Simulation summary

[r2SCAN meta-GGA] Rh2TlAl [P4/mmm], (001) surface: work function = 3.92 eV
[r2SCAN meta-GGA] V₃AlO₉ [C2/c, no. 15]: depth of the self-trapped hole's level = 1.08 eV, hole self-trapping energy = 0.43 eV